Calculated properties

With r²SCAN, we obtain for an ordered alloy with P on 1 of 8 As sites in GaAs in F-43m (neutral Ga8As7P cell of symmetry F-43m, in shear on (111) along [11-2], other stresses relaxed) (remark: on a k-mesh that may miss the band edges) a theoretical HOMO–LUMO gap under 38.5% shear strain (zero if the impurity introduces free carriers) of 0.00 eV, a theoretical HOMO–LUMO gap under 42% shear strain (zero if the impurity introduces free carriers) of 0.00 eV, a theoretical HOMO–LUMO gap under 45.5% shear strain (zero if the impurity introduces free carriers) of 0.00 eV and a theoretical HOMO–LUMO gap under 49% shear strain (zero if the impurity introduces free carriers) of 0.00 eV.

With r²SCAN, we obtain for decohesion between adjacent (10-10) planes in boron nitride in P63mc, No. 186 (wurtzite structure, cut between atomic planes 1.47 Å apart, with B and N outermost on both sides) (remark: on a k-mesh that may miss the band edges) a theoretical bandgap at a rigid opening displacement of 0.15 Å of 5.79 eV, a theoretical bandgap at a rigid opening displacement of 0.3 Å of 5.66 eV, a theoretical bandgap at a rigid opening displacement of 0.41 Å of 5.16 eV, a theoretical bandgap at a rigid opening displacement of 0.45 Å of 4.94 eV, a theoretical bandgap at a rigid opening displacement of 0.6 Å of 4.21 eV and a theoretical bandgap at a rigid opening displacement of 0.8 Å of 3.52 eV.

Calculations on ordered Sn-for-Ge substitution (1 per 8 Ge sites) in germanium in Fd-3m, No. 227 (neutral Ge7Sn cell of symmetry P-43m, in shear on (111) along [11-2], other stresses relaxed) with r²SCAN (remark: on a k-mesh that may miss the band edges) yield a theoretical HOMO–LUMO gap under 17.5% shear strain (zero if the impurity introduces free carriers) of 0.00 eV, a theoretical HOMO–LUMO gap under 21% shear strain (zero if the impurity introduces free carriers) of 0.00 eV, a theoretical HOMO–LUMO gap under 24.5% shear strain (zero if the impurity introduces free carriers) of 0.00 eV, a theoretical HOMO–LUMO gap under 28% shear strain (zero if the impurity introduces free carriers) of 0.00 eV, a theoretical HOMO–LUMO gap under 31.5% shear strain (zero if the impurity introduces free carriers) of 0.00 eV and a theoretical HOMO–LUMO gap under 35% shear strain (zero if the impurity introduces free carriers) of 0.00 eV.